crystal  case  functional  remark  result
an O vacancy with added F near the interface of amorphous HfO2 on amorphous SiO2  2.7 Å into the amorphous HfO2 from interface 1  HSE06 hybrid DFT  one site in one model; includes a wider rearrangement of the stack; a lower structure may be missing; not checked against measurements  binding energy (positive if bound) relative to interstitial F 4.7 Å into the amorphous HfO2 (Fermi level at the VBM of amorphous HfO2) 1.65 eV; binding energy (positive if bound) relative to interstitial F 4.7 Å into the amorphous HfO2 (Fermi level at mid-gap of amorphous HfO2) 1.65 eV
protolysis reaction PtF6(g) + CH3C(O)OH(g) → Pt(CH3C(O)O)F5(g) + HF(g)  -  ωB97M-V//ωB97X-D3(BJ)  this method missed its lab check on transition metals' reaction enthalpies; strong spin-orbit coupling is left out  reaction enthalpy at 298 K -119.4 kJ/mol; Gibbs energy of reaction at 100 °C and 1 bar -117.1 kJ/mol; Gibbs energy of reaction at 200 °C and 1 bar -116.5 kJ/mol; Gibbs energy of reaction at 300 °C and 1 bar -116.2 kJ/mol; Gibbs energy of reaction at 400 °C and 1 bar -115.9 kJ/mol